Computed values

At the r2SCAN+rVV10 level, tetragonal (P42/nmc) Hf0.5Zr0.5O2 with In on 12.5% of the cation sites and Ta on 12.5% of the cation sites (stress-free, one quasi-random Hf12Zr12In4Ta4O64 cell) (remark: this method missed its lab check; the tetragonal cell is distorted, and is tetragonal only on average; linear only in small fields) shows a mean strain-clamped static permittivity, electronic plus ionic of 59.9, a lowest principal low-frequency permittivity at constant strain, electronic plus ionic of 18.8, an intermediate principal low-frequency dielectric constant at constant strain, ionic plus electronic of 67.0 and a largest principal static dielectric constant at fixed strain of 93.9.

At the r2SCAN meta-GGA level, Mg-substituted polar orthorhombic HfO₂ with Mg on 6.25% of cation sites and 3.12% of the O sites vacant to compensate it ((001) film, +2% biaxial strain, one Hf₃₀Mg₂O₆₂ SQS) (remark: not checked against measurements) shows a mean strain-clamped static permittivity, electronic plus ionic of 23.5, a static dielectric constant perpendicular to the film plane at constant strain of 24.5, an average high-frequency dielectric constant ε_∞ of 4.55, a static dielectric constant for E ∥ a (long axis), clamped cell of 20.1, a constant-strain static dielectric constant, b-axis component of 25.8 and a low-frequency dielectric constant along [001], the polar axis, at constant strain of 24.5.

At the DFT (PBEsol) level, tetragonal (P42/nmc) Hf₀.₅Zr₀.₅O₂ doped with Si on 3.12% of the cation sites, plus uncompensated vacancies on 1.56% of the O sites (no applied stress, one SQS realization with cell contents Zr₁₆Hf₁₅SiO₆₃) (remark: the same calculation in r2SCAN+rVV10 missed its lab check; functionals disagree widely) shows a mean strain-clamped static permittivity, electronic plus ionic of 50.6, a lowest principal low-frequency permittivity at constant strain, electronic plus ionic of 21.8, an intermediate principal low-frequency dielectric constant at constant strain, ionic plus electronic of 60.8 and a largest principal static dielectric constant at fixed strain of 69.3.

According to DFT (PBEsol), polar orthorhombic (Pca21) HfO₂ with Ta on 3.12% of the cation sites and N on 1.56% of the anion sites (no applied stress, one SQS realization with cell contents Hf₃₁TaO₆₃N) has a mean strain-clamped static permittivity, electronic plus ionic of 22.7, a static dielectric constant for E ∥ a (long axis), clamped cell of 20.2, a constant-strain static dielectric constant, b-axis component of 25.1 and a low-frequency dielectric constant along [001], the polar axis, at constant strain of 22.9.

At the DFT-LDA level, t-ZrO₂:Al (P42/nmc) with 6.25% Al on the cation sublattice and 1.56% charge-compensating V_O on the O sublattice (film constrained in plane to the (001) net of the polar phase, biaxially strained by -1%, own lowest-energy orientation, alloy modeled by one Zr₃₀Al₂O₆₃ SQS) (remark: the same calculation in r2SCAN+rVV10 missed its lab check) shows a mean strain-clamped static permittivity, electronic plus ionic of 34.5, a static permittivity normal to the film at fixed strain, with its fourfold axis in the film's plane of 41.8, a lowest principal low-frequency permittivity at constant strain, electronic plus ionic of 20.7, an intermediate principal low-frequency dielectric constant at constant strain, ionic plus electronic of 40.3 and a largest principal static dielectric constant at fixed strain of 42.4.

According to r2SCAN+rVV10, t-HfO₂:In (P42/nmc) with 6.25% In on the cation sublattice and 1.56% charge-compensating V_O on the O sublattice (film constrained in plane to the (111) net of the polar phase, biaxially strained by +2%, own lowest-energy orientation, alloy modeled by one Hf₃₀In₂O₆₃ SQS) (remark: this method missed its lab check; the tetragonal cell is distorted, and is tetragonal only on average) has a mean strain-clamped static permittivity, electronic plus ionic of 32.8, a static ε_zz at fixed strain, z along the film normal and the fourfold axis at about 55° to z of 27.1, a lowest principal low-frequency permittivity at constant strain, electronic plus ionic of 19.1, an intermediate principal low-frequency dielectric constant at constant strain, ionic plus electronic of 33.3 and a largest principal static dielectric constant at fixed strain of 46.2.

According to r2SCAN+rVV10, tetragonal (P42/nmc) Hf₀.₅Zr₀.₅O₂ co-doped with La on 3.12% and Y on 3.12% of the cation sites, with compensating vacancies on 1.56% of the O sites (no applied stress, one SQS realization with cell contents Hf₁₅Zr₁₅LaYO₆₃) (remark: this method missed its lab check; the tetragonal cell is distorted, and is tetragonal only on average; the cell is held, and may deform if free; linear only in small fields) has a mean strain-clamped static permittivity, electronic plus ionic of 44.6, a lowest principal low-frequency permittivity at constant strain, electronic plus ionic of 20.8, an intermediate principal low-frequency dielectric constant at constant strain, ionic plus electronic of 45.4 and a largest principal static dielectric constant at fixed strain of 67.5.

At the HSE06 hybrid DFT level, polar orthorhombic (Pca21) ZrO₂ with In on 6.25% of the cation sites and Ta on 6.25% of the cation sites (no applied stress, one SQS realization with cell contents Zr₂₈In₂Ta₂O₆₄) shows a mean strain-clamped static permittivity, electronic plus ionic of 24.9, a static dielectric constant for E ∥ a (long axis), clamped cell of 20.9, a constant-strain static dielectric constant, b-axis component of 27.2 and a low-frequency dielectric constant along [001], the polar axis, at constant strain of 26.7.

At the r2SCAN+rVV10 level, Sc-substituted polar orthorhombic Hf₀.₅Zr₀.₅O₂ with Sc on 6.25% of cation sites and 1.56% of the O sites vacant to compensate it ((111) film, -2% biaxial strain, one Hf₁₅Zr₁₅Sc₂O₆₃ SQS) (remark: not checked against measurements) shows a mean strain-clamped static permittivity, electronic plus ionic of 21.7, a static dielectric constant perpendicular to the film plane at constant strain of 22.4, an average high-frequency dielectric constant ε_∞ of 4.86, a static dielectric constant for E ∥ a (long axis), clamped cell of 18.8, a constant-strain static dielectric constant, b-axis component of 22.4 and a low-frequency dielectric constant along [001], the polar axis, at constant strain of 23.7.

At the DFT-LDA level, TiO₂:Al,Ta (rutile, 1 Al_Ti + 1 Ta_Ti in 8 f.u.) (lowest-energy configuration found, (001) film under +2% biaxial strain, space group Cm, ideal rutile axes with a ≤ b, single domain at 0 K and constant strain) (remark: the same calculation in r2SCAN+rVV10 missed its lab check; the cell is polar, so this may be a frozen ferroelectric's response; undoped rutile TiO2 comes out much too soft) shows a mean zero-frequency dielectric permittivity ε(0) of 115, a total (electronic + ionic) out-of-plane dielectric constant of 99.7, a static ε_r (E ∥ a) of 123, a static permittivity in the b direction of 123 and a static relative permittivity along the c axis of 99.7.

According to HSE06 hybrid DFT, Hf₀.₅Zr₀.₅O₂:Mn (9.38 cat%) in the monoclinic P21/c phase with compensating V_O on 4.69% of sites (no applied stress, one SQS realization with cell contents Zr₁₅Hf₁₄Mn₃O₆₁) has a mean strain-clamped static permittivity, electronic plus ionic of 17.6, a lowest principal low-frequency permittivity at constant strain, electronic plus ionic of 15.5, an intermediate principal low-frequency dielectric constant at constant strain, ionic plus electronic of 18.4 and a largest principal static dielectric constant at fixed strain of 18.9.

At the DFT-LDA level, t-HfO₂:Ba (P42/nmc) with 3.12% Ba on the cation sublattice and 1.56% charge-compensating V_O on the O sublattice (film constrained in plane to the (001) net of the polar phase, biaxially strained by -2%, own lowest-energy orientation, alloy modeled by one Hf₃₁BaO₆₃ SQS) (remark: the same calculation in r2SCAN+rVV10 missed its lab check; the tetragonal cell is distorted, and is tetragonal only on average) shows a mean strain-clamped static permittivity, electronic plus ionic of 29.1, a static permittivity normal to the film at fixed strain, with its fourfold axis in the film's plane of 27.4, a lowest principal low-frequency permittivity at constant strain, electronic plus ionic of 25.2, an intermediate principal low-frequency dielectric constant at constant strain, ionic plus electronic of 26.5 and a largest principal static dielectric constant at fixed strain of 35.5.